First-principles data

With one-shot HSE06 on r²SCAN+rVV10 orbitals and geometries, we obtain for a free-standing (010) film of 6 cation layers cut from polar orthorhombic (Pca21) Hf0.5Zr0.5O2 (polar axis c, Hf and Zr in alternate planes, with 2 H2O taken up on each face per 27 Å² cell) (remark: the same calculation in r2SCAN+rVV10 missed its lab check) a surface energy σ (mean of both faces, relative to the crystal and free H2O at 0 K) of -0.02 J/m2 and an integral adsorption energy per H2O, starting from the uncovered film (negative for exothermic uptake) of -1.538 eV.
Calculations on a slab model of the monoclinic ZrO2 (100) surface (P21/c, free-standing, 3 cation layers) (adsorbate-free) with LDA on r²SCAN+rVV10 geometries (remark: not checked against measurements) yield a surface energy σ (mean of both faces) of 2.22 J/m2, a relative energy with the bulk monoclinic (P21/c) phase set to zero of 1278.3 meV per cation and an abs. face-to-face vacuum-level offset of 1.09 eV.
Calculations on a slab model of the monoclinic HfO2 (010) surface (P21/c, free-standing, 6 cation layers) (ε_∥ = -1.5% (biaxial), no surface passivation) with r²SCAN on r²SCAN+rVV10 geometries (remark: not checked against measurements) yield a surface energy σ (mean of both faces, relative to the equally strained crystal) of 1.54 J/m2, a ΔE vs. unstrained bulk m-phase (P21/c) of 431.0 meV per cation, an energy of the equally strained parent crystal relative to the unstrained bulk monoclinic (P21/c) phase of 20.9 meV per cation and an abs. face-to-face vacuum-level offset of 0.00 eV.